Simulation summary

## MnP-type nickel germanide, (100) surface plane, 10.7 Å film
DFT-PBEsol results
vacuum work function: 4.72 eV

## KO3Cl, (010) film, about 11 Å thick
DFT (LDA) results
ionisation energy: 6.85 eV

## TaNbCN in R3m, Zr_{Nb}, 1 in 7
DFT-PBE results
substitution energy: -1.17 eV

## cubic indium phosphide in F-43m, (110) surface plane, 10.5 Å film
HSEsol results
calculated minimum direct band gap: 1.725 eV
experiment: bulk InP (zincblende, F-43m): band gap = 1.34 eV (300 K, direct)

## Mg2SSe in P3m1
r2SCAN+D3(BJ) results
remark: doubtful: it includes the strain energy of another functional's geometry
formation energy from the elements: -1.57 eV/atom

## PdNi4 in C2/m, (100) surface plane, 10.8 Å film
DFT-PBEsol results
nearest-neighbor distance averaged over all atoms: 2.408 angstrom
vertical distance between the film's topmost and bottommost nuclei: 9.631 angstrom
shortest interatomic distance: 2.332 angstrom

## Heusler LiPd2Ge in Fm-3m, V_{Li}[0], 32-atom cell
DFT-PBEsol results
DOS near E_F (about ±0.4 eV): 0.479 states/eV per atom

## ordered InSe0.5S0.5 in P3m1, atomically thin sheet, 3 layers
PBE+D3(BJ) results
calculated bandgap: 0.98 eV

## VRuN in I-4m2, (100) surface plane, 6.1 Å film
DFT-r2SCAN results
remark: doubtful: it includes the strain energy of another functional's geometry
surface energy per unit area: 1.76 J/m^2

## β-gallium(III) selenide in Cc, (010) surface plane, 17.5 Å film
DFT-PBEsol results
nearest-neighbor distance averaged over all atoms: 2.386 angstrom
vertical distance between the film's topmost and bottommost nuclei: 15.96 angstrom
shortest interatomic distance: 2.323 angstrom

## Ru2Co5Ge2Si2 in P3m1, Al_{Co} (next to 3 Co, 4 Ge, 3 Ru and 1 Si), 20% Al
DFT-PBEsol results
per-atom volume change ΔV/V_0: 4.525 %

## Ge in P43212, (001) surface, 7.0 Å film, hydrogen-capped
DFT (LDA) results
remark: doubtful: it includes the strain energy of another functional's geometry
surface energy γ relative to the bulk crystal and gas-phase H2: 0.207 J/m^2

## AuGa in Pnma, (100) surface plane, 9.3 Å film
DFT-r2SCAN results
remark: doubtful: it includes the strain energy of another functional's geometry
surface energy per unit area: 0.92 J/m^2

## NaBiSe2 in Fd-3m, (001) surface plane, 15.1 Å film
DFT (LDA) results
remark: doubtful: it includes the strain energy of another functional's geometry
surface energy per unit area: 0.39 J/m^2

## Ti2TaWN2 in P4mm
DFT-PBEsol results
average volume per atom: 12.0 A^3/atom

## wurtzite zinc telluride in P63mc, (10-10) surface plane, 11.3 Å film
DFT-PBE results
nearest-neighbor distance averaged over all atoms: 2.624 angstrom
vertical distance between the film's topmost and bottommost nuclei: 9.271 angstrom
shortest interatomic distance: 2.553 angstrom